Relaxed structures from a DFT study of an adlayer of Cp on Al-terminated Ni2Al3(10-11)

They can include metastable forms and reference structures, such as a clean host or a free molecule. Learned potentials proposed many of the starting structures, and made any amorphous part.

A slab (Al96C50H50Ni48), relaxed in rev-vdW-DF2 with the first 80 atoms held:
244
Lattice="14.4624 0 0 -5.5086 13.3723 0 0 0 27.5" pbc="T T F"
Al 3.022 0.398 6
Al 11.372 2.069 6
Al 5.26 3.741 6
Al -0.852 5.412 6
Al 7.498 7.084 6
Al 1.386 8.755 6
Al 9.737 10.427 6
Al 3.625 12.099 6
Al 5.679 1.039 6.107
Al 8.526 1.554 6.054
Al -0.432 2.711 6.107
Al 2.414 3.226 6.054
Al 7.918 4.382 6.107
Al 10.764 4.897 6.054
Al 1.806 6.054 6.107
Al 4.652 6.569 6.054
Al 10.156 7.725 6.107
Al -1.46 8.24 6.054
Al 4.044 9.397 6.107
Al 6.891 9.912 6.054
Al -2.068 11.068 6.107
Al 0.779 11.583 6.054
Al 6.283 12.74 6.107
Al -5.333 13.255 6.054
Ni 1.365 1.507 7.418
Ni 9.716 3.178 7.418
Ni 3.604 4.85 7.418
Ni -2.508 6.521 7.418
Ni 5.842 8.193 7.418
Ni -0.27 9.864 7.418
Ni 8.081 11.536 7.418
Ni 1.969 13.207 7.418
Ni 10.133 0.478 7.528
Ni 4.022 2.149 7.528
Ni 12.372 3.821 7.528
Ni 6.26 5.492 7.528
Ni 0.148 7.164 7.528
Ni 8.498 8.835 7.528
Ni 2.386 10.507 7.528
Ni -3.725 12.178 7.528
Al 5.819 0.945 8.839
Al -0.292 2.617 8.839
Al 8.058 4.288 8.839
Al 1.946 5.96 8.839
Al 10.296 7.631 8.839
Al 4.184 9.303 8.839
Al -1.928 10.974 8.839
Al 6.423 12.646 8.839
Al 2.973 0.43 8.892
Al 8.477 1.587 8.946
Al 11.324 2.102 8.892
Al 2.365 3.258 8.946
Al 5.212 3.773 8.892
Al 10.716 4.929 8.946
Al -0.9 5.445 8.892
Al 4.604 6.601 8.946
Al 7.45 7.116 8.892
Al -1.508 8.273 8.946
Al 1.338 8.788 8.892
Al 6.843 9.944 8.946
Al 9.689 10.459 8.892
Al 0.73 11.616 8.946
Al 3.577 12.131 8.892
Al -5.381 13.287 8.946
Ni 10.275 0.383 10.257
Ni 4.163 2.054 10.257
Ni 12.514 3.726 10.257
Ni 6.402 5.397 10.257
Ni 0.29 7.069 10.257
Ni 8.64 8.74 10.257
Ni 2.529 10.412 10.257
Ni -3.583 12.083 10.257
Ni 12.932 1.025 10.366
Ni 6.82 2.696 10.366
Ni 0.708 4.368 10.366
Ni 9.058 6.04 10.366
Ni 2.946 7.711 10.366
Ni -3.166 9.383 10.366
Ni 5.185 11.054 10.366
Ni -0.927 12.726 10.366
Al 9.616 10.521 11.642
Al -5.252 13.226 11.624
Al 2.939 0.477 11.735
Al 5.804 0.942 11.696
Al 8.605 1.502 11.71
Al 2.505 3.176 11.67
Al 10.846 4.817 11.701
Al -0.978 5.529 11.653
Al 1.911 5.978 11.714
Al 4.749 6.504 11.701
Al 7.388 7.174 11.677
Al 10.259 7.653 11.731
Al -1.358 8.222 11.673
Al 4.153 9.337 11.742
Al 6.967 9.84 11.695
Al 0.868 11.502 11.715
Al 6.378 12.672 11.734
Al 11.259 2.113 11.793
Al -0.366 2.657 11.756
Al 5.146 3.782 11.8
Al 8.002 4.33 11.768
Al 1.276 8.8 11.79
Al -1.995 10.999 11.777
Al 3.535 12.184 11.788
Ni 0.834 4.23 13.131
Ni 3.087 7.616 13.106
Ni 13.102 0.92 13.182
Ni 1.299 1.571 13.189
Ni 6.941 2.629 13.168
Ni 9.21 5.913 13.177
Ni -2.606 6.596 13.19
Ni 5.769 8.257 13.228
Ni -2.973 9.236 13.182
Ni 5.38 10.947 13.223
Ni 7.997 11.54 13.195
Ni -0.797 12.581 13.168
Ni 9.623 3.251 13.272
Ni 3.509 4.952 13.26
Ni -0.351 9.974 13.287
Ni 1.83 13.237 13.255
Al -0.988 5.205 14.222
Al 7.323 6.87 14.247
Al 9.752 10.396 14.218
Al -5.064 13.069 14.336
Al 3.028 0.357 14.373
Al 5.555 1.102 14.384
Al 1.532 9.019 14.44
Al 11.428 2.222 14.483
Al 2.505 3.213 14.491
Al 5.353 4.003 14.502
Al 1.71 6.067 14.457
Al -1.205 8.073 14.507
Al 3.479 11.892 14.472
Al 6.409 12.69 14.526
Al 8.534 1.463 14.563
Al 10.032 7.731 14.56
Al 4.123 9.329 14.579
Al -0.347 2.554 14.745
Al 8.004 4.29 14.743
Al 10.859 4.924 14.676
Al 4.618 6.586 14.698
Al 7.127 9.737 14.694
Al -2.054 10.958 14.75
Al 0.804 11.652 14.861
C 4.315 1.691 16.005
C 10.862 1.275 16.245
C 1.08 8.058 16.174
C 9.391 0.811 16.268
C 2.94 2.361 16.278
C 5.236 2.921 16.271
H -2.969 8.122 16.257
H -2.3 5.776 16.382
C 1.395 6.59 16.422
H 8.436 9.023 16.441
C 3.947 12.649 16.367
H 2.144 1.65 16.509
H 6.278 2.672 16.515
C -0.397 8.128 16.497
H 5.391 9.42 16.451
H -3.707 10.417 16.533
C 11.656 0.06 16.596
H 9.262 4.558 16.641
C 10.727 7.402 16.597
C 4.493 8.807 16.628
H 8.916 11.686 16.628
H -3.423 13.065 16.559
H 0.703 3.281 16.728
C 11.117 5.964 16.666
H 2.428 6.345 16.709
H 5.712 6.932 16.689
H -0.777 9.124 16.748
C 5.312 12.333 16.729
H 4.476 0.925 16.793
C 8.178 4.482 16.837
H 7.768 6.717 16.834
C 4.691 7.34 16.756
C 7.687 9.761 16.793
C -2.771 10.922 16.837
H -0.556 12.055 16.807
H 12.69 0.086 16.939
H 11.079 2.105 16.939
C -0.186 2.638 16.865
H 1.655 8.662 16.912
C 0.544 12.021 16.939
H 3.169 12.175 16.977
H 6.471 0.899 17.073
H 8.861 1.193 17.148
H 5.663 11.354 17.062
H -1.662 4.304 17.242
C -2.927 12.341 17.199
C 4.537 3.659 17.339
C 7.628 5.755 17.332
C 8.334 11.013 17.254
C 3.226 3.339 17.356
C 0.386 6.133 17.363
C -0.633 7.044 17.442
C 1.037 13.288 17.524
H 0.832 0.708 17.593
C -1.262 3.354 17.566
C 0.07 1.468 17.733
C 3.697 9.214 17.731
H 0.446 5.212 17.941
C 3.973 6.972 17.943
C 10.134 7.717 17.856
H 0.646 9.97 17.926
H 3.393 10.237 17.941
H 8.283 2.519 17.99
C 7.946 3.549 17.951
H 2.457 3.78 17.994
H 5.051 4.388 17.956
C 10.724 5.523 17.972
C 7.059 9.239 18.028
C 0.921 11.018 17.956
H -1.496 6.957 18.101
H 6.552 8.284 18.113
C -2.223 10.325 18.065
H 9.783 8.703 18.163
H -2.086 9.262 18.241
H 10.85 4.513 18.358
H 3.919 5.967 18.355
C 3.38 8.099 18.517
C -2.423 12.569 18.455
C 7.085 5.571 18.578
C 8.077 11.208 18.582
C 12.84 2.67 18.695
C 10.115 6.57 18.663
C 1.646 13.043 18.724
C 13.671 1.499 18.797
H 3.16 0.164 18.953
C 7.299 4.202 18.968
C -2.01 11.306 19.001
C 1.578 11.628 18.991
C 7.281 10.104 19.063
H 6.605 6.332 19.193
H 8.419 12.05 19.178
H 7.626 0.415 19.367
H 12.07 2.957 19.412
H 2.751 8.104 19.407
H 13.617 0.766 19.6
H 9.686 6.507 19.662
H 6.989 3.76 19.915
H 1.961 11.136 19.886
H -1.591 11.158 19.995
H 6.935 9.973 20.088

A slab (Al96C50H50Ni48), relaxed in rev-vdW-DF2 with the first 80 atoms held:
244
Lattice="14.4624 0 0 -5.5086 13.3723 0 0 0 27.5" pbc="T T F"
Al 3.022 0.398 6
Al 11.372 2.069 6
Al 5.26 3.741 6
Al -0.852 5.412 6
Al 7.498 7.084 6
Al 1.386 8.755 6
Al 9.737 10.427 6
Al 3.625 12.099 6
Al 5.679 1.039 6.107
Al 8.526 1.554 6.054
Al -0.432 2.711 6.107
Al 2.414 3.226 6.054
Al 7.918 4.382 6.107
Al 10.764 4.897 6.054
Al 1.806 6.054 6.107
Al 4.652 6.569 6.054
Al 10.156 7.725 6.107
Al -1.46 8.24 6.054
Al 4.044 9.397 6.107
Al 6.891 9.912 6.054
Al -2.068 11.068 6.107
Al 0.779 11.583 6.054
Al 6.283 12.74 6.107
Al -5.333 13.255 6.054
Ni 1.365 1.507 7.418
Ni 9.716 3.178 7.418
Ni 3.604 4.85 7.418
Ni -2.508 6.521 7.418
Ni 5.842 8.193 7.418
Ni -0.27 9.864 7.418
Ni 8.081 11.536 7.418
Ni 1.969 13.207 7.418
Ni 10.133 0.478 7.528
Ni 4.022 2.149 7.528
Ni 12.372 3.821 7.528
Ni 6.26 5.492 7.528
Ni 0.148 7.164 7.528
Ni 8.498 8.835 7.528
Ni 2.386 10.507 7.528
Ni -3.725 12.178 7.528
Al 5.819 0.945 8.839
Al -0.292 2.617 8.839
Al 8.058 4.288 8.839
Al 1.946 5.96 8.839
Al 10.296 7.631 8.839
Al 4.184 9.303 8.839
Al -1.928 10.974 8.839
Al 6.423 12.646 8.839
Al 2.973 0.43 8.892
Al 8.477 1.587 8.946
Al 11.324 2.102 8.892
Al 2.365 3.258 8.946
Al 5.212 3.773 8.892
Al 10.716 4.929 8.946
Al -0.9 5.445 8.892
Al 4.604 6.601 8.946
Al 7.45 7.116 8.892
Al -1.508 8.273 8.946
Al 1.338 8.788 8.892
Al 6.843 9.944 8.946
Al 9.689 10.459 8.892
Al 0.73 11.616 8.946
Al 3.577 12.131 8.892
Al -5.381 13.287 8.946
Ni 10.275 0.383 10.257
Ni 4.163 2.054 10.257
Ni 12.514 3.726 10.257
Ni 6.402 5.397 10.257
Ni 0.29 7.069 10.257
Ni 8.64 8.74 10.257
Ni 2.529 10.412 10.257
Ni -3.583 12.083 10.257
Ni 12.932 1.025 10.366
Ni 6.82 2.696 10.366
Ni 0.708 4.368 10.366
Ni 9.058 6.04 10.366
Ni 2.946 7.711 10.366
Ni -3.166 9.383 10.366
Ni 5.185 11.054 10.366
Ni -0.927 12.726 10.366
Al -0.979 5.524 11.643
Al -5.255 13.215 11.64
Al 5.806 0.944 11.697
Al 8.599 1.498 11.716
Al 2.505 3.166 11.668
Al 10.842 4.815 11.688
Al 1.911 5.971 11.712
Al 4.746 6.511 11.691
Al 7.381 7.172 11.673
Al 10.247 7.65 11.743
Al -1.368 8.208 11.675
Al 4.157 9.337 11.731
Al 6.985 9.842 11.702
Al 9.641 10.505 11.698
Al -1.974 10.988 11.737
Al 0.865 11.512 11.712
Al 6.386 12.659 11.735
Al 2.925 0.459 11.757
Al 11.252 2.11 11.777
Al -0.359 2.658 11.766
Al 5.14 3.799 11.761
Al 8.004 4.322 11.754
Al 1.267 8.807 11.76
Al 3.534 12.182 11.777
Ni 3.077 7.623 13.088
Ni 13.103 0.898 13.193
Ni 1.283 1.579 13.229
Ni 6.932 2.641 13.198
Ni 0.89 4.213 13.166
Ni 3.523 4.932 13.226
Ni 9.207 5.896 13.166
Ni -2.602 6.576 13.198
Ni 5.759 8.28 13.236
Ni -2.997 9.222 13.19
Ni -0.372 9.956 13.232
Ni 5.38 10.928 13.21
Ni 8.011 11.518 13.235
Ni -0.817 12.605 13.173
Ni 9.612 3.248 13.251
Ni 1.833 13.246 13.255
Al -0.951 5.236 14.214
Al 7.396 6.977 14.249
Al 9.719 10.31 14.32
Al 3.029 0.453 14.447
Al 5.58 1.098 14.417
Al 1.76 6.05 14.449
Al 1.466 8.962 14.407
Al 3.507 11.959 14.441
Al -5.028 13.021 14.368
Al 11.431 2.207 14.456
Al 2.662 3.127 14.547
Al 5.289 3.897 14.489
Al -1.268 8.103 14.538
Al 6.384 12.673 14.503
Al 8.538 1.502 14.577
Al 10.877 4.849 14.631
Al 4.656 6.592 14.626
Al 10.077 7.644 14.612
Al 4.053 9.356 14.575
Al -2.147 11.053 14.561
Al -0.38 2.615 14.678
Al 7.954 4.332 14.703
Al 7.096 9.75 14.761
Al 0.755 11.58 14.777
C 0.95 8.109 16.177
C 9.419 0.945 16.296
C 10.861 1.486 16.325
H -2.945 7.726 16.335
C 4.066 12.778 16.264
H 12.217 5.396 16.424
C 1.396 6.664 16.363
H 0.764 3.336 16.509
C 4.813 3.728 16.524
H 9.18 4.641 16.547
C -0.542 8.046 16.515
H 8.582 9.227 16.545
H 5.254 9.523 16.515
H 2.792 4.758 16.639
C 10.734 7.01 16.644
H 5.732 7.076 16.576
C 4.391 8.848 16.644
H -1.062 10.778 16.62
H 2.051 11.057 16.604
C -2.099 11.157 16.6
C 5.478 12.531 16.582
C 11.705 0.337 16.652
C -0.029 2.598 16.731
C 11.16 5.581 16.677
H 2.435 6.59 16.711
C 4.689 7.391 16.706
H 7.134 0.356 16.783
H 1.261 0.728 16.811
C 3.361 3.844 16.788
C 8.114 4.532 16.814
H 5.419 4.625 16.763
H 7.642 6.739 16.8
H 12.758 0.403 16.924
H 1.485 8.729 16.93
H -0.975 8.969 16.915
C 7.705 9.797 16.899
C 1.099 11.528 16.908
H 5.875 11.562 16.875
H 8.621 11.883 16.902
H -1.441 13.299 16.88
H 11.034 2.364 16.961
H 3.409 12.278 16.986
H 8.884 1.222 17.212
C -2.138 12.51 17.155
C 0.468 1.324 17.258
H 6.224 2.161 17.279
C 5.215 2.552 17.265
C 7.526 5.778 17.306
C 0.429 6.079 17.293
C -0.664 6.884 17.404
H -3.173 9.319 17.363
C -3.004 10.384 17.444
C 8.036 11.133 17.431
C 1.219 12.919 17.381
H -1.453 4.043 17.733
C 3.026 2.884 17.754
C -0.954 3.083 17.76
H 0.585 5.153 17.847
C 3.597 9.145 17.792
C 7.955 3.608 17.939
C 4.045 6.92 17.895
C 10.103 7.263 17.897
C 4.151 2.076 18.015
H 8.349 2.599 17.986
C 10.766 5.091 17.972
H 6.67 8.114 18.039
C 7.015 9.138 18.025
H -1.505 6.71 18.075
H 3.26 10.138 18.087
C 0.549 10.819 18.084
H 2.055 2.765 18.228
H 9.658 8.207 18.211
H 0.396 9.747 18.165
C -2.981 12.515 18.246
H 10.931 4.08 18.34
H 4.084 5.895 18.263
C -3.516 11.2 18.424
C -0.133 1.075 18.468
C 3.387 7.977 18.534
C 6.985 5.576 18.558
H 4.17 1.215 18.676
C 10.128 6.102 18.684
C 7.505 11.266 18.686
C 0.76 13.016 18.668
C 13.442 2.165 18.779
H -3.194 13.366 18.889
C 7.269 4.231 18.954
H 0.037 0.202 19.093
C 6.874 10.023 19.057
C 0.353 11.708 19.107
H 6.477 6.318 19.172
H -4.212 10.901 19.206
H 6.223 0.554 19.265
H 7.523 12.158 19.307
H 2.789 7.9 19.442
H 12.827 2.244 19.676
H 9.685 6 19.673
H 6.983 3.78 19.904
H 6.37 9.826 20.003
H -0.039 11.464 20.094

A slab (Al96C50H50Ni48), relaxed in rev-vdW-DF2 with the first 80 atoms held:
244
Lattice="14.4624 0 0 -5.5086 13.3723 0 0 0 27.5" pbc="T T F"
Al 3.022 0.398 6
Al 11.372 2.069 6
Al 5.26 3.741 6
Al -0.852 5.412 6
Al 7.498 7.084 6
Al 1.386 8.755 6
Al 9.737 10.427 6
Al 3.625 12.099 6
Al 5.679 1.039 6.107
Al 8.526 1.554 6.054
Al -0.432 2.711 6.107
Al 2.414 3.226 6.054
Al 7.918 4.382 6.107
Al 10.764 4.897 6.054
Al 1.806 6.054 6.107
Al 4.652 6.569 6.054
Al 10.156 7.725 6.107
Al -1.46 8.24 6.054
Al 4.044 9.397 6.107
Al 6.891 9.912 6.054
Al -2.068 11.068 6.107
Al 0.779 11.583 6.054
Al 6.283 12.74 6.107
Al -5.333 13.255 6.054
Ni 1.365 1.507 7.418
Ni 9.716 3.178 7.418
Ni 3.604 4.85 7.418
Ni -2.508 6.521 7.418
Ni 5.842 8.193 7.418
Ni -0.27 9.864 7.418
Ni 8.081 11.536 7.418
Ni 1.969 13.207 7.418
Ni 10.133 0.478 7.528
Ni 4.022 2.149 7.528
Ni 12.372 3.821 7.528
Ni 6.26 5.492 7.528
Ni 0.148 7.164 7.528
Ni 8.498 8.835 7.528
Ni 2.386 10.507 7.528
Ni -3.725 12.178 7.528
Al 5.819 0.945 8.839
Al -0.292 2.617 8.839
Al 8.058 4.288 8.839
Al 1.946 5.96 8.839
Al 10.296 7.631 8.839
Al 4.184 9.303 8.839
Al -1.928 10.974 8.839
Al 6.423 12.646 8.839
Al 2.973 0.43 8.892
Al 8.477 1.587 8.946
Al 11.324 2.102 8.892
Al 2.365 3.258 8.946
Al 5.212 3.773 8.892
Al 10.716 4.929 8.946
Al -0.9 5.445 8.892
Al 4.604 6.601 8.946
Al 7.45 7.116 8.892
Al -1.508 8.273 8.946
Al 1.338 8.788 8.892
Al 6.843 9.944 8.946
Al 9.689 10.459 8.892
Al 0.73 11.616 8.946
Al 3.577 12.131 8.892
Al -5.381 13.287 8.946
Ni 10.275 0.383 10.257
Ni 4.163 2.054 10.257
Ni 12.514 3.726 10.257
Ni 6.402 5.397 10.257
Ni 0.29 7.069 10.257
Ni 8.64 8.74 10.257
Ni 2.529 10.412 10.257
Ni -3.583 12.083 10.257
Ni 12.932 1.025 10.366
Ni 6.82 2.696 10.366
Ni 0.708 4.368 10.366
Ni 9.058 6.04 10.366
Ni 2.946 7.711 10.366
Ni -3.166 9.383 10.366
Ni 5.185 11.054 10.366
Ni -0.927 12.726 10.366
Al 4.718 6.492 11.643
Al -1.392 8.231 11.633
Al 6.972 9.875 11.603
Al 2.932 0.498 11.697
Al 5.801 0.942 11.725
Al 8.596 1.509 11.681
Al 2.503 3.179 11.653
Al 10.851 4.822 11.671
Al -0.974 5.517 11.659
Al 1.908 5.976 11.733
Al 7.38 7.166 11.673
Al 10.255 7.658 11.736
Al 4.122 9.346 11.735
Al 0.868 11.511 11.723
Al 6.382 12.673 11.73
Al -5.254 13.196 11.651
Al 11.249 2.114 11.768
Al -0.353 2.661 11.765
Al 5.156 3.779 11.805
Al 8.006 4.331 11.762
Al 1.264 8.804 11.768
Al 9.658 10.475 11.767
Al -1.985 11.005 11.816
Al 3.531 12.187 11.782
Ni 3.089 7.626 13.135
Ni 5.75 8.266 13.145
Ni 5.364 10.916 13.14
Ni 13.06 0.942 13.194
Ni 1.287 1.545 13.187
Ni 6.956 2.643 13.168
Ni 9.664 3.28 13.238
Ni 0.905 4.209 13.18
Ni 9.23 5.906 13.165
Ni -2.606 6.572 13.158
Ni 8.043 11.543 13.168
Ni -0.775 12.563 13.245
Ni 3.516 4.914 13.26
Ni -2.994 9.236 13.268
Ni -0.32 9.936 13.314
Ni 1.847 13.24 13.272
Al -0.9 5.25 14.239
Al 2.806 0.043 14.264
Al 7.405 6.949 14.265
Al -1.068 7.94 14.312
Al 4.766 6.546 14.434
Al 7.216 9.667 14.351
Al 5.558 1.085 14.452
Al 8.607 1.507 14.457
Al 11.483 2.286 14.476
Al 2.614 3.085 14.464
Al 5.401 3.998 14.524
Al 1.733 6.09 14.525
Al 1.509 8.89 14.474
Al 9.79 10.498 14.523
Al 3.585 12 14.471
Al 6.418 12.597 14.48
Al -5.244 13.14 14.467
Al 10.927 4.907 14.64
Al 10.08 7.684 14.576
Al -0.296 2.581 14.742
Al 8.052 4.309 14.747
Al 4.169 9.36 14.659
Al -1.965 10.863 14.846
Al 0.88 11.565 14.817
C 4.701 1.97 16.096
C 9.455 1.06 16.227
C 4.245 12.919 16.22
C 3.225 2.35 16.277
H -2.107 5.738 16.342
H -2.954 8.039 16.289
H 5.671 9.699 16.42
C 5.749 12.837 16.386
H 2.557 1.502 16.46
H 0.895 3.309 16.544
C 5.398 3.282 16.459
C 1.543 8.025 16.537
H 6.969 0.609 16.567
C 10.754 1.73 16.556
H 9.382 4.802 16.578
C 10.813 7.256 16.641
C 9.357 10.394 16.554
H 2.331 11.401 16.593
C 11.737 0.765 16.744
C 11.312 5.852 16.659
C 1.853 6.594 16.669
H 5.569 7.03 16.673
H 2.328 8.773 16.711
C 4.753 9.166 16.722
C 0.057 2.653 16.841
H 6.439 3.186 16.777
C 8.33 4.585 16.824
H 2.871 6.21 16.763
H 7.595 6.729 16.775
H 10.33 9.944 16.829
H -0.726 10.978 16.839
H 4.951 1.225 16.881
H 8.016 8.587 16.893
C -1.832 11.046 16.942
C 1.343 11.748 16.931
H 6.179 11.963 16.878
H 8.668 1.305 16.951
H 10.83 2.735 16.968
C 8.182 9.651 17.034
H 12.761 0.963 17.056
C 0.238 8.192 17.075
H -0.286 9.137 17.132
H -4.502 12.488 17.075
H 3.743 12.457 17.08
H -1.817 13.307 17.07
H -1.493 4.238 17.209
C 4.941 7.778 17.16
C 9.213 11.711 17.165
C 3.251 3.392 17.325
C 7.637 5.783 17.316
C 1.246 13.177 17.264
C 4.491 3.945 17.392
C 0.763 6.006 17.358
C -2.115 12.37 17.526
H 1.309 0.906 17.62
C -0.986 3.365 17.587
C -0.23 6.971 17.574
H 0.706 4.976 17.692
C 0.484 1.592 17.77
C 4.051 9.8 17.836
H 2.391 3.703 17.916
C 10.209 7.469 17.916
C 7.488 10.441 17.937
H 3.827 10.858 17.923
H 8.726 2.685 18.036
C 8.25 3.657 17.968
H 4.787 4.777 18.027
C 10.97 5.335 17.956
H -2.17 9.033 17.98
C -2.282 10.112 17.997
C 8.121 11.718 18.009
H -1.183 6.806 18.072
C 0.995 11.082 18.204
H 11.178 4.331 18.315
H 9.782 8.405 18.266
C 4.315 7.602 18.378
H 1.08 10.018 18.395
H 6.601 10.142 18.496
C 7.142 5.563 18.575
H 7.781 12.557 18.611
C 0.809 13.333 18.552
C 10.289 6.303 18.686
C 13.281 2.769 18.805
C 3.773 8.856 18.8
C -2.67 12.226 18.771
C -0.255 1.67 18.921
H 4.235 6.67 18.935
H 6.092 0.91 19.041
C 7.535 4.242 18.983
C -2.773 10.822 19.062
C 0.677 12.026 19.142
H 6.587 6.28 19.176
H -2.961 13.036 19.441
H 12.558 3.064 19.565
H 9.867 6.171 19.68
H 3.23 9.033 19.727
H -0.15 1.02 19.79
H 7.307 3.785 19.946
H -3.16 10.395 19.987
H 0.378 11.824 20.17

A slab (Al96C50H50Ni48), relaxed in rev-vdW-DF2 with the first 80 atoms held:
244
Lattice="14.4624 0 0 -5.5086 13.3723 0 0 0 27.5" pbc="T T F"
Al 3.022 0.398 6
Al 11.372 2.069 6
Al 5.26 3.741 6
Al -0.852 5.412 6
Al 7.498 7.084 6
Al 1.386 8.755 6
Al 9.737 10.427 6
Al 3.625 12.099 6
Al 5.679 1.039 6.107
Al 8.526 1.554 6.054
Al -0.432 2.711 6.107
Al 2.414 3.226 6.054
Al 7.918 4.382 6.107
Al 10.764 4.897 6.054
Al 1.806 6.054 6.107
Al 4.652 6.569 6.054
Al 10.156 7.725 6.107
Al -1.46 8.24 6.054
Al 4.044 9.397 6.107
Al 6.891 9.912 6.054
Al -2.068 11.068 6.107
Al 0.779 11.583 6.054
Al 6.283 12.74 6.107
Al -5.333 13.255 6.054
Ni 1.365 1.507 7.418
Ni 9.716 3.178 7.418
Ni 3.604 4.85 7.418
Ni -2.508 6.521 7.418
Ni 5.842 8.193 7.418
Ni -0.27 9.864 7.418
Ni 8.081 11.536 7.418
Ni 1.969 13.207 7.418
Ni 10.133 0.478 7.528
Ni 4.022 2.149 7.528
Ni 12.372 3.821 7.528
Ni 6.26 5.492 7.528
Ni 0.148 7.164 7.528
Ni 8.498 8.835 7.528
Ni 2.386 10.507 7.528
Ni -3.725 12.178 7.528
Al 5.819 0.945 8.839
Al -0.292 2.617 8.839
Al 8.058 4.288 8.839
Al 1.946 5.96 8.839
Al 10.296 7.631 8.839
Al 4.184 9.303 8.839
Al -1.928 10.974 8.839
Al 6.423 12.646 8.839
Al 2.973 0.43 8.892
Al 8.477 1.587 8.946
Al 11.324 2.102 8.892
Al 2.365 3.258 8.946
Al 5.212 3.773 8.892
Al 10.716 4.929 8.946
Al -0.9 5.445 8.892
Al 4.604 6.601 8.946
Al 7.45 7.116 8.892
Al -1.508 8.273 8.946
Al 1.338 8.788 8.892
Al 6.843 9.944 8.946
Al 9.689 10.459 8.892
Al 0.73 11.616 8.946
Al 3.577 12.131 8.892
Al -5.381 13.287 8.946
Ni 10.275 0.383 10.257
Ni 4.163 2.054 10.257
Ni 12.514 3.726 10.257
Ni 6.402 5.397 10.257
Ni 0.29 7.069 10.257
Ni 8.64 8.74 10.257
Ni 2.529 10.412 10.257
Ni -3.583 12.083 10.257
Ni 12.932 1.025 10.366
Ni 6.82 2.696 10.366
Ni 0.708 4.368 10.366
Ni 9.058 6.04 10.366
Ni 2.946 7.711 10.366
Ni -3.166 9.383 10.366
Ni 5.185 11.054 10.366
Ni -0.927 12.726 10.366
Al -0.98 5.53 11.642
Al -5.261 13.209 11.647
Al 2.921 0.494 11.689
Al 5.796 0.951 11.716
Al 8.601 1.505 11.707
Al 2.508 3.188 11.658
Al 10.848 4.82 11.691
Al 1.905 5.982 11.729
Al 4.751 6.504 11.71
Al 7.386 7.181 11.675
Al 10.26 7.653 11.729
Al -1.36 8.221 11.674
Al 4.155 9.331 11.726
Al 6.974 9.842 11.686
Al 9.627 10.51 11.668
Al 0.862 11.511 11.717
Al 6.377 12.67 11.734
Al 11.251 2.112 11.788
Al -0.368 2.656 11.759
Al 5.154 3.781 11.817
Al 8.003 4.33 11.764
Al 1.27 8.809 11.764
Al -2 11.003 11.785
Al 3.528 12.181 11.78
Ni 0.867 4.215 13.139
Ni 3.077 7.621 13.101
Ni 13.067 0.923 13.209
Ni 1.283 1.56 13.182
Ni 6.95 2.643 13.168
Ni 9.207 5.918 13.158
Ni -2.602 6.592 13.185
Ni 5.754 8.282 13.238
Ni -2.982 9.22 13.203
Ni 5.381 10.936 13.179
Ni 8.001 11.522 13.196
Ni -0.81 12.587 13.198
Ni 9.643 3.268 13.256
Ni 3.529 4.958 13.277
Ni -0.362 9.948 13.264
Ni 1.827 13.253 13.27
Al -0.966 5.208 14.205
Al 7.282 6.84 14.234
Al 2.871 0.192 14.285
Al 9.769 10.41 14.269
Al 5.547 1.099 14.426
Al 1.493 8.943 14.406
Al -5.171 13.087 14.407
Al 8.555 1.509 14.543
Al 11.457 2.275 14.498
Al 2.588 3.148 14.46
Al 5.413 4.092 14.526
Al 1.727 6.029 14.494
Al -1.229 8.062 14.532
Al 4.066 9.408 14.549
Al 3.543 12.008 14.454
Al 6.39 12.644 14.514
Al 9.999 7.71 14.559
Al -0.324 2.581 14.723
Al 8.045 4.305 14.746
Al 10.883 4.921 14.658
Al 4.583 6.662 14.724
Al 7.146 9.719 14.7
Al -2.063 10.933 14.736
Al 0.8 11.576 14.784
C 4.616 1.914 16.056
C 1.057 8.066 16.182
C 9.442 0.983 16.281
C 3.166 2.398 16.263
H -3.077 7.993 16.258
C 4.184 12.823 16.253
C 10.827 1.611 16.432
C 5.397 3.182 16.401
H -2.204 5.724 16.391
H 5.289 9.636 16.442
H 2.444 1.604 16.476
C 1.409 6.611 16.454
C -0.423 8.111 16.518
H 8.421 8.959 16.524
C 5.65 12.67 16.534
H 0.836 3.32 16.583
H 9.303 4.84 16.575
C 10.678 7.214 16.599
C 4.419 8.991 16.643
H 2.166 11.248 16.605
H 9.179 11.535 16.63
H 7.008 0.515 16.718
C 11.737 0.55 16.741
H 6.439 3.012 16.686
C 11.194 5.814 16.654
H 2.448 6.399 16.739
H 5.675 7.155 16.687
H 4.838 1.157 16.839
C -0.02 2.649 16.798
C 8.243 4.65 16.813
H 7.611 6.829 16.779
C 4.641 7.522 16.758
H -0.796 9.098 16.798
C 7.727 9.764 16.82
C -2.094 11.135 16.803
H -0.984 11.053 16.825
H 1.619 8.697 16.905
C 1.184 11.645 16.908
H 6.099 11.753 16.92
H 3.464 0.017 16.989
H 12.777 0.689 17.044
H 10.934 2.545 16.994
H 3.598 12.318 17.034
H 8.796 1.233 17.132
C 8.414 11.015 17.209
C 3.283 3.418 17.329
H -1.492 4.273 17.324
C 7.583 5.869 17.299
C 1.151 13.056 17.326
H 1.093 0.728 17.37
C 4.564 3.859 17.396
C 0.421 6.153 17.417
C -2.439 12.451 17.361
C -0.622 7.036 17.482
C 0.375 1.498 17.636
C -1.021 3.347 17.617
H -2.553 9.117 17.762
C 3.644 9.378 17.769
C -2.67 10.191 17.779
H 2.445 3.78 17.926
C 10.066 7.464 17.86
H 8.591 2.739 18.005
C 8.145 3.727 17.953
H 0.514 5.249 18.017
C 10.857 5.339 17.975
C 3.942 7.138 17.955
C 6.957 9.41 18.029
H 3.375 10.399 18.031
H 4.963 4.615 18.064
C 0.663 10.925 18.089
H -1.477 6.946 18.153
H 9.617 8.408 18.167
H 6.395 8.492 18.168
H 0.612 9.845 18.195
H 11.082 4.347 18.363
H 3.892 6.13 18.357
C 3.347 8.251 18.547
C 8.006 11.389 18.459
C -3.138 12.292 18.531
C 7.086 5.659 18.562
C 0.591 13.157 18.573
C 10.176 6.326 18.675
C -0.318 1.545 18.817
C 13.267 2.689 18.804
C -3.277 10.884 18.788
C 7.445 4.328 18.971
C 7.102 10.392 18.971
H 8.322 12.284 18.987
H 5.887 0.714 19.104
C 0.313 11.83 19.056
H 6.555 6.387 19.175
H -3.479 13.093 19.186
H 2.739 8.246 19.451
H -0.236 0.837 19.64
H 12.592 2.974 19.611
H 9.765 6.227 19.678
H -3.777 10.447 19.653
H 7.203 3.877 19.933
H 6.623 10.413 19.95
H -0.121 11.589 20.025
